First-principles data

SiH<sub>2</sub>I<sub>2</sub> adsorbed on (111)-oriented, Ni/Si-terminated NiSi after prior adsorption of 8.6 CO per nm², 1.16 nm² surface supercell by optB88-vdW//rev-vdW-DF2 (remark: the same calculation in rev-vdW-DF2 missed its lab check on clean surfaces; the surface itself rearranges; it may split as it lands) → adsorption energy ΔE<sub>ads</sub> (exothermic negative) -0.62 eV
TaCl5 adsorbed on bare Pt(111), coverage 0.94 per nm², intact by vdW-DF2 (remark: the same calculation in r2SCAN+rVV10 missed its lab check) → adsorbate binding energy E<sub>b</sub> (more negative = stronger binding) -0.62 eV
adsorbed MoO<sub>2</sub>Cl<sub>2</sub> on Mo(321) with preadsorbed NH at 12.6 per nm², 1.11 nm² surface supercell by RPBE//rev-vdW-DF2 (remark: the same calculation in rev-vdW-DF2 missed its lab check on clean surfaces; a bond is so stretched that an adsorbate may be little more than its pieces; it may split as it lands) → adsorption energy ΔE<sub>ads</sub> (exothermic negative) -1.76 eV
AlEt3 adsorbed on Ge(100)-(2×1), with one OH and one H on each dimer, and every OH on the same side of the row, coverage 0.78 per nm², intact by ωB97M-V//r2SCAN+rVV10 (remark: not checked against measurements; counts from the monomer, though the vapour can be largely dimers; at best metastable, as a reacted form is lower in r2SCAN+rVV10) → adsorbate binding energy E<sub>b</sub> (more negative = stronger binding) -1.73 eV
CH3CH2CH2N(CH3)CH3 adsorbed on Al-terminated Ni2Al3(10-11) by optB88-vdW//rev-vdW-DF2 (remark: the same calculation in rev-vdW-DF2 missed its lab check) → adsorption energy ΔE<sub>ads</sub> (exothermic negative) -1.21 eV, formation energy w.r.t. CH<sub>4</sub>(g) + NH<sub>3</sub>(g) + H<sub>2</sub>(g) 2.61 eV
Si<sub>2</sub>Cl<sub>6</sub> adsorbate on the Si termination of TiSi<sub>2</sub>(111) (C54 structure) with an existing fluorine adlayer of 13.2 atoms nm⁻², 1.36 nm² surface supercell by r2SCAN+rVV10//rev-vdW-DF2 (remark: the same calculation in rev-vdW-DF2 missed its lab check on clean surfaces; the surface itself rearranges; the layer rearranges into a lower form than its reference; the layer has a lower arrangement that the search missed; the search may have missed a lower arrangement of the layer; may include a further rebuilding of the surface; the layer is metastable) → adsorption energy ΔE<sub>ads</sub> (exothermic negative) -0.47 eV, adsorption energy relative to that on the clean surface (positive = destabilized) 0.03 eV
AlCl3* on Al-terminated θ-CuAl2(001) with 2.2 dmap/nm², 1.83 nm² cell, dmap: 1-dimethylamino-2-propoxide by RPBE//rev-vdW-DF2 (remark: the same calculation in rev-vdW-DF2 missed its lab check on clean surfaces; the surface itself rearranges; the layer rearranges into a higher form than its reference, and a lower one may exist) → adsorption energy ΔE<sub>ads</sub> (exothermic negative) -0.34 eV
cyclic adsorbate C(CH<sub>3</sub>)(SiCl<sub>3</sub>)CHCHCHCH on the Si termination of HfSi(210) (lattice constants a > c > b) by RPBE//rev-vdW-DF2 (remark: the same calculation in rev-vdW-DF2 missed its lab check) → adsorption energy ΔE<sub>ads</sub> (exothermic negative) 0.38 eV, formation energy relative to CH<sub>4</sub>(g), SiH<sub>4</sub>(g), HCl(g) and H<sub>2</sub>(g) 5.75 eV
atomic I adsorbate on the Si termination of NbSi<sub>2</sub>(10-12) after preadsorption of F to an areal density of 7.8 atoms/nm², 1.53 nm² surface supercell by RPBE//rev-vdW-DF2 (remark: the same calculation in rev-vdW-DF2 missed its lab check on clean surfaces; the surface itself rearranges; the layer has a lower arrangement that the search missed) → adsorption energy ΔE<sub>ads</sub> (exothermic negative) -1.91 eV, adsorption energy relative to that on the clean surface (positive = destabilized) 0.34 eV
RuCl4 on Al-terminated RuAl(100) with a preadsorbed CH3 density of 6.5 × 10¹⁴ cm⁻², 1.07 nm² surface supercell by RPBE//rev-vdW-DF2 (remark: the same calculation in rev-vdW-DF2 missed its lab check on clean surfaces; the layer rearranges into a higher form than its reference, and a lower one may exist) → adsorption energy ΔE<sub>ads</sub> (exothermic negative) 0.07 eV, adsorption energy relative to that on the clean surface (positive = destabilized) 5.57 eV
NiCp(NO) adsorbed on Al/Ni-terminated NiAl(110) precovered with 10.7 H per nm², 0.94 nm² cell by r2SCAN+rVV10//rev-vdW-DF2 (remark: the same calculation in rev-vdW-DF2 missed its lab check on clean surfaces; the layer rearranges into a higher form than its reference, and a lower one may exist) → adsorption energy ΔE<sub>ads</sub> (exothermic negative) -2.25 eV, adsorption energy relative to that on the clean surface (positive = destabilized) 0.25 eV
acetic acid adsorbed on GaAs(100)-(2×2), ending in As dimers with one H each, coverage 0.78 per nm², intact by r2SCAN+rVV10 (remark: not checked against measurements) → adsorbate binding energy E<sub>b</sub> (more negative = stronger binding) -0.57 eV